Calculated properties

* In2B3N5 [I-4m2]: DFT (LDA) volume per atom 8.8 Å³ per atom